First-principles data

Q: What does PET-MAD-S 1.6 (machine-learned potential) give for AlGa3Se6 (space group Cm)?
A: The shear modulus (Hill average) is 18.15 GPa, the Young's modulus (Hill average) is 44.94 GPa, the highest zone-centre vibration of the computed cell is 413.1 cm⁻¹, the energy of mixing from Ga2Se3 and Al2Se3 in the I41md structure is 0.162 meV/atom, the Poisson's ratio (Hill average) is 0.238 and the longitudinal speed of sound in a polycrystal is 3.533 km/s.

Task: estimate the DFT (PBEsol) result for ZrAuGa (space group F-43m).
Answer: shear modulus (Hill average) 52.64 GPa, Young's modulus (Hill average) 139.2 GPa, elastic constant C11 180.2 GPa, elastic constant C12 105.6 GPa and elastic constant C44 66.32 GPa

Task: estimate the DFT-LDA result for monoclinic Mg$_2$SeIBr (space group C2/m).
Answer: shear modulus (Hill average) 17.34 GPa, Young's modulus (Hill average) 44.58 GPa, highest zone-centre vibration of the computed cell 336.9 cm⁻¹ and Poisson's ratio (Hill average) 0.285

Task: estimate the PET-OMat-S (machine-learned potential) result for orthorhombic Sc$_2$SbBi (space group Pbcm).
Answer: shear modulus (Hill average) 33.00 GPa, Young's modulus (Hill average) 84.11 GPa, Poisson's ratio (Hill average) 0.274, longitudinal speed of sound in a polycrystal 4.064 km/s, transverse speed of sound in a polycrystal 2.266 km/s and elastic Debye temperature 249.9 K

Q: What does SevenNet-l3i5 (machine-learned potential) give for orthorhombic Eu$_2$Cu$_3$AuGe$_4$ (space group C222)?
A: The shear modulus (Hill average) is 27.14 GPa, the Young's modulus (Hill average) is 72.84 GPa, the highest zone-centre vibration of the computed cell is 203.1 cm⁻¹, the energy of mixing from EuCu2Ge2 and EuAu2Ge2 in the I4/mmm structure is -1.385 meV/atom, the Poisson's ratio (Hill average) is 0.342 and the longitudinal speed of sound in a polycrystal is 3.618 km/s.

Q: What does MACE-MPA-0 (machine-learned potential) give for tetragonal Pt$_5$PdCu$_4$ (space group P4/mmm)?
A: The shear modulus (Hill average) is 64.13 GPa, the Young's modulus (Hill average) is 171.8 GPa, the elastic constant C11 is 300.6 GPa, the elastic constant C12 is 87.35 GPa, the elastic constant C13 is 155.1 GPa and the elastic constant C33 is 208.3 GPa.

Q: What does EAM (force field) give for NiAu2 (space group I4/mmm)?
A: The shear modulus (Hill average) is 36.34 GPa, the Young's modulus (Hill average) is 101.1 GPa, the elastic constant C11 is 211.3 GPa, the elastic constant C12 is 116.2 GPa, the elastic constant C13 is 143.2 GPa and the elastic constant C33 is 163.3 GPa.

Task: estimate the DFT (PBEsol) result for monoclinic Ti$_3$Fe$_5$RuSi$_2$Ge (space group Cm).
Answer: shear modulus (Hill average) 145.0 GPa, Young's modulus (Hill average) 363.6 GPa, highest zone-centre vibration of the computed cell 397.4 cm⁻¹, energy of mixing from Ti3Fe5RuSi3 and Ti3Fe5RuGe3 in the Imm2 structure -0.178 meV/atom, Poisson's ratio (Hill average) 0.254 and longitudinal speed of sound in a polycrystal 7.537 km/s

Q: What does PET-MAD-S 1.6 (machine-learned potential) give for hexagonal BaCuAs (space group P$\bar{6}$m2)?
A: The shear modulus (Hill average) is 34.07 GPa, the Young's modulus (Hill average) is 84.54 GPa, the elastic constant C11 is 108.1 GPa, the elastic constant C12 is 29.97 GPa, the elastic constant C13 is 28.78 GPa and the elastic constant C33 is 98.40 GPa.

Task: estimate the PET-OMat-S (machine-learned potential) result for Li2HgBr4 (space group I-4).
Answer: shear modulus (Hill average) 5.06 GPa, Young's modulus (Hill average) 13.16 GPa, elastic constant C11 15.01 GPa, elastic constant C12 10.07 GPa, elastic constant C13 8.57 GPa and elastic constant C33 14.66 GPa

Q: What does PET-OMat-S+D3(BJ) (machine-learned potential) give for triclinic AuAsS$_4$ (space group P$\bar{1}$)?
A: The shear modulus (Hill average) is 9.87 GPa, the Young's modulus (Hill average) is 25.14 GPa and the Poisson's ratio (Hill average) is 0.273.

Q: What does PET-OMAD-S (machine-learned potential) give for tetragonal Y$_2$Pd$_2$Ga (space group P4/mbm)?
A: The shear modulus (Hill average) is 34.34 GPa, the Young's modulus (Hill average) is 91.45 GPa, the elastic constant C11 is 120.7 GPa, the elastic constant C12 is 73.18 GPa, the elastic constant C13 is 74.88 GPa and the elastic constant C33 is 128.4 GPa.

Q: What does PET-OMAD-S (machine-learned potential) give for Zr2Nb2C3 (space group C2/m)?
A: The shear modulus (Hill average) is 135.8 GPa, the Young's modulus (Hill average) is 329.0 GPa, the Poisson's ratio (Hill average) is 0.212, the longitudinal speed of sound in a polycrystal is 7.228 km/s, the transverse speed of sound in a polycrystal is 4.371 km/s and the elastic Debye temperature is 604.2 K.

Q: What does WC give for NiAs-type MgTe (space group P63/mmc)?
A: The shear modulus (Hill average) is 23.95 GPa, the Young's modulus (Hill average) is 61.92 GPa, the elastic constant C11 is 80.28 GPa, the elastic constant C12 is 37.70 GPa, the elastic constant C13 is 28.43 GPa and the elastic constant C33 is 98.20 GPa.

Q: What does MACE-MPA-0 (machine-learned potential) give for monoclinic V$_2$SnO$_6$ (space group Cm)?
A: The shear modulus (Hill average) is 51.44 GPa, the Young's modulus (Hill average) is 136.0 GPa, the highest zone-centre vibration of the computed cell is 710.2 cm⁻¹, the Poisson's ratio (Hill average) is 0.322, the longitudinal speed of sound in a polycrystal is 6.288 km/s and the transverse speed of sound in a polycrystal is 3.221 km/s.

Task: estimate the PET-OMat-S (machine-learned potential) result for tetragonal CoNi$_3$ (space group P4/mmm).
Answer: shear modulus (Hill average) 96.23 GPa, Young's modulus (Hill average) 248.3 GPa, elastic constant C11 363.9 GPa, elastic constant C12 78.86 GPa, elastic constant C13 153.6 GPa and elastic constant C33 276.7 GPa